{"compound": "HfRuGa5", "space_group": "P4/mmm", "system": "substitutional Ti impurity at the Hf site, 1 out of 4", "method": "HSE06", "substitution energy E_sub [eV]": 0.40}
{"compound": "Sr3Mg2", "space_group": "P4/mbm", "system": "substitutional Ba impurity at the Sr site (4-fold site), 1 out of 18", "method": "PBEsol", "substitution energy E_sub [eV]": 0.05}
{"compound": "Ir5Al6", "space_group": "C2/m", "system": "substitutional Cd impurity at the Al site (12-fold site), 1 out of 18", "method": "r2SCAN", "substitution energy E_sub [eV]": 2.22}
{"compound": "CaPtF6 (calcium hexafluoroplatinate)", "space_group": "R-3", "system": "substitutional Mg impurity at the Ca site, 1 out of 4", "method": "r2SCAN+D3(BJ)-ATM", "substitution energy E_sub [eV]": 1.68}